First-principles data

PBEsol run on Al6PdZn (space group Pmmm, no. 47), neutral aluminum vacancy defect (Vac_Al) (site 1 of 3), 32-atom supercell, referenced to the pure elements finished: formation enthalpy = 1.03 eV
PBE run on ordered Cd0.2Hg0.8S(100) surface (space group I-4m2, no. 119), slab thickness = 4.2 Å finished: avg. NN distance rNN = 2.495 Å, vertical distance between the film's topmost and bottommost nuclei = 2.547 Å, min. internuclear distance = 2.487 Å
r2SCAN run on ordered Ge0.625Si0.375 (space group R3m, no. 160), neutral silicon self-interstitial (Si_i), 32-site supercell, μ_Si at the Si-rich limit (remark: doubtful) finished: formation enthalpy = 4.16 eV
LDA run on ordered In0.5Ga0.5P(11-20) surface (space group P3m1, no. 156), slab thickness = 4.0 Å (remark: doubtful: it includes the strain energy of another functional's geometry) finished: E_surf = 0.65 J/m2
RPBE run on B4CrFe (space group P-6m2, no. 187), iron-site nickel (Ni_Fe), 1/4 substitution (remark: doubtful: it includes the strain energy of another functional's geometry) finished: substitutional energy = 0.67 eV
PET-MAD-S 1.6+D3(BJ) (machine-learned potential) run on ordered BiSbSe1.5Te0.25S1.25 (space group Pm, no. 6) finished: K0 = 36 GPa
PBEsol run on B2 NiAl (space group Pm-3m), neutral Ni vacancy, 32-atom cell, Al-rich finished: formation enthalpy = -0.14 eV
TPSS run on FeB-type SiTi (space group Pnma, no. 62) finished: near-Fermi-level density of states (DOS, window half-width ≈ 0.4 eV) = 0.405 states/eV per atom